DFT results

formula  case  method  remark  result
bare tungsten(110)  reaction Hf(NMe2)4 → Hf(NMe2)3* + NMe2* (Hf(NMe2)4 = tetrakis(dimethylamido)hafnium) at a full inhibitor layer of 1-hexene (bound by BuCHCH2 → C6H11* + ½ H2; 3.4 per nm²), 1.48 nm² supercell, gas pressure 10 Pa  transition-state theory on optB88-vdW//r²SCAN+rVV10  not checked against measurements; from a constrained structure, not a true saddle; with estimated vibrations  log10 of the rate constant of the reaction from the adsorbed state in s⁻¹ (250 °C) -28.5
amorphous HfO2 with 6.7 OH per 100 Å² of surface  reaction [C4H7O2]* + Hf(NMe2)4 → NMe2* + [C4H7O2]Hf(NMe2)3* (Hf(NMe2)4 = tetrakis(dimethylamido)hafnium) at a full inhibitor layer of butanoic acid (bound by nPrCOOH + OH* → C4H7O2* + H2O; 5.0 per nm²), less one molecule per cell,, 1.19 nm² supercell, gas pressure 10 Pa  transition-state theory on optB88-vdW//r²SCAN+rVV10  not checked against measurements; a higher saddle may lie on the way; from a constrained structure, not a true saddle; one patch of a glass that a learned potential made; with estimated vibrations  log10 of the rate constant of the reaction from the adsorbed state in s⁻¹ (250 °C) -21.8
amorphous SiO2 with 4.1 OH per 100 Å² of surface  reaction O-H* + RuO4 → O-RuO3(OH)* at a full inhibitor layer of (dimethylamino)dimethyl(octyl)silane (bound by SiMe2(nOct)(NMe2) + H* → SiC10H23* + C2H7N; 2.8 per nm²), 1.45 nm² supercell, gas pressure 10 Pa  transition-state theory on rev-vdW-DF2//r²SCAN+rVV10  not checked against measurements; an unconfirmed saddle; one patch of a glass that a learned potential made; the slab has a lower form; with estimated vibrations  log10 of the rate constant of the reaction from the adsorbed state in s⁻¹ (250 °C) -6.4
bare copper(111)  reaction Ru(EtCp)2 → Ru(EtCp)* + EtCp* (Ru(EtCp)2 = bis(ethylcyclopentadienyl)ruthenium) at a full inhibitor layer of 1,2-ethanedithiol (bound by ethanedithiol → C2H5S2* + ½ H2; 6.1 per nm²), less one molecule per cell,, 1.48 nm² supercell, gas pressure 10 Pa  transition-state theory on optB88-vdW//r²SCAN+rVV10  not checked against measurements; a surface atom is drawn up, over an unknown barrier; from a constrained structure, not a true saddle; the reference layer relaxed to a lower form; with estimated vibrations  log10 of the rate constant of the reaction from the adsorbed state in s⁻¹ (250 °C) -17.1
bare Ru(0001)  reaction Cu(hfac)2 → Cu(hfac)* + hfac* (Cu(hfac)2 = bis(hexafluoroacetylacetonato)copper), 1.57 nm² cell, gas at 10 Pa  transition-state theory on optB88-vdW//r²SCAN+rVV10  r2SCAN+rVV10 missed its lab check on sticking probabilities; a higher saddle may lie on the way; an unconfirmed saddle; crowded by its periodic images; the adsorbed molecule has a nearly broken bond; with estimated vibrations  log10 of the rate constant of the reaction from the adsorbed state in s⁻¹ (250 °C) 6.5
clean TiN(100)  reaction [C3H7O]* + MoO2Cl2 → Cl* + [C3H7O]MoO2Cl at a full inhibitor layer of isopropanol (bound by iPrOH → C3H7O* + ½ H2; 5.0 per nm²), 1.78 nm² supercell, gas pressure 10 Pa  transition-state theory on rev-vdW-DF2//r²SCAN+rVV10  not checked against measurements; from a constrained structure, not a true saddle; its electronic state is in doubt; the adsorbed precursor is ionized, so this holds only at about one per cell; the products lie above the transition state; the top may be a constrained point on the way into the layer; with estimated vibrations  log10 of the rate constant of the reaction from the adsorbed state in s⁻¹ (400 °C) 0.7